We ran GGA-PBE on the (11-20) facet of α-LiAlO2 (slab thickness = 8.5 Å) and found that its γ_surf is 1.9 J/m2.

When the (010) facet of orthorhombic TiTaGe2 [Amm2, orthorhombic] (slab thickness = 4.5 Å) is calculated with GGA-PBE (remark: doubtful: it includes the strain energy of another functional's geometry), the γ_surf is 1.6 J/m2.